Simulation summary

## Fe11Si5 (iron silicide) (Pm-3m)
HSEsol results
density of states within about 0.4 eV of the Fermi level: 0.443 states/eV per atom
spin polarisation near the Fermi level: -39.34 %
largest spin moment on one atom: 2.928 μB

## Hf2MnO3 (hafnium manganese oxide) (P-62c)
HSE06 results
formation energy: -2.28 eV per atom

## Au9Ag2Sn (P4/mmm), neutral C interstitial, 24-atom cell
r2SCAN results
density of states within about 0.4 eV of the Fermi level: 0.302 states/eV per atom

## Pd6AgGa2 (Fmmm)
MACE-MPA-0 (machine-learned potential) results
bulk modulus: 137 GPa

## intermetallic TiAu4 (101) (I4/m), 13.5 Å thick film
HSE06 results
work function: 5.03 eV

## LaAuS2 (lanthanum gold sulfide) (Pbcm), substitutional Cl on the S site (ClS) (5-fold site), site fraction 1/16
r2SCAN results
substitution energy: 0.42 eV

## M-type gadolinium tantalate (C2/c), substitutional Na on the Ta site (NaTa), site fraction 1/4
PBEsol results
lattice constant a: 7.309 Å
lattice constant b: 11.04 Å
lattice constant c: 5.250 Å
mean distance from the doped site to its 4 nearest neighbours: 2.359 Å
change in volume per atom: 1.289 %

## InCrO3 (Pnma), (001) surface, 7.7 Å film
r2SCAN+rVV10 results
remark: not the ground state
surface energy: 1.98 J/m²

## ZrTiN2 (I41/amd)
r2SCAN results
density of states within about 0.4 eV of the Fermi level: 0.424 states/eV per atom

## CdNa2SiSe4 (I-4)
PBEsol results
remark: without LO-TO splitting
highest zone-center phonon frequency: 416 cm⁻¹

## intermetallic Ta4Rh5In (101) (P4/mmm), 8.5 Å thick film
HSE06 results
theoretical band gap: 0.00 eV

## HfPtNiZn (I-4m2), (100) surface, 5.9 Å film
PBEsol results
surface energy: 2.02 J/m²

## Sn2SiGe2 (C2/m)
WC results
density of states within about 0.2 eV of the Fermi level: 0.499 states/eV per atom

## reidite (zirconium silicate) (I41/a), substitutional Au on the Zr site (AuZr), site fraction 1/8
HSE06 results
substitution energy: 15.08 eV

## kesterite CZTSe, substitutional I on the Se site (ISe), site fraction 1/20
LDA results
remark: doubtful: it includes the strain energy of another functional's geometry
substitution energy: 0.35 eV

## Rh2CoAl (Fm-3m), (110) surface, 8.3 Å film
PBEsol+DMFT results
largest lasting moment of a d shell in the paramagnet: 1.896 μB
largest instantaneous moment of a d shell: 2.047 μB

## InNbO3 (indium niobium oxide) (R-3), two-dimensional structure, 4 ML
HSE06 results
theoretical band gap: 1.18 eV

## rocksalt yttrium nitride (Fm-3m)
HSE06 results
theoretical widest gap near the Fermi level: 1.079 eV
theoretical gap between filled and empty levels: 1.079 eV
measured: band gap = 1.5 eV

## Zr3GaC2 (zirconium gallium carbide) (P63/mmc), neutral Zr on the Ga site (ZrGa), cell size N_atoms = 36
r2SCAN results
mean outward shift of the defect site's first shell of neighbours: 0.018 Å
largest shift of a host atom: 0.054 Å

## α-mercury sulfide, substitutional As on the Hg site (AsHg), As doping level: 16.7%
r2SCAN+rVV10 results
lattice constant a: 4.234 Å
lattice constant c: 9.332 Å
mean distance from the doped site to its 2 nearest neighbours: 2.244 Å
change in volume per atom: -0.719 %

## intermetallic IrCu2Al4 (Cmmm)
vdW-DF3-opt2 results
density of states within about 0.4 eV of the Fermi level: 0.227 states/eV per atom

## intermetallic MoWRh6Al4 (I4/mmm)
LDA results
density of states within about 0.4 eV of the Fermi level: 0.399 states/eV per atom

## Y2AgGa9 (P4/mmm), neutral Ga vacancy (site 3 of 4), 24-atom cell, from the pure elements
HSE06 results
remark: doubtful: it includes the strain energy of another functional's geometry
formation energy: 0.70 eV

## intermetallic Ti5RuFe4 (P4/mmm), substitutional Hf on the Ti site (HfTi) (site 1 of 3), site fraction 1/20
r2SCAN results
lattice constant a: 2.978 Å
lattice constant c: 14.87 Å
mean distance from the doped site to its 8 nearest neighbours: 2.611 Å
change in volume per atom: 0.984 %